Computed values

1. Pb3STe2 in P3m1, No. 156: DFT-r2SCAN CBM effective mass 0.37 m₀